1. orthorhombic YVO₃, bands: r2scan: r²SCAN width W of the frontier d bands 1.63 eV, strongest hopping in the frontier d bands 0.194 eV, spread of the frontier d orbitals' levels 0.22 eV